Simulation summary

[r2SCAN] Mo interstitial in a-Sc₂O₃, charge state +2, averaged over the lowest-energy site in each cell (remark: this method missed its lab check; a learned potential made the glass; charge or spin leaves the guest in some cells): distance from Mo to its nearest atom = 2.08 Å
[r2SCAN] Mo interstitial in hydrogenated amorphous silicon carbonitride (a-SiCN:H, 21 at.% H), charge state +2, averaged over the lowest-energy site in each cell (remark: this method missed its lab check; the glass is a bond-switching model; the guest binds to a flaw of the glass in some cells): distance from Mo to its nearest atom = 1.85 Å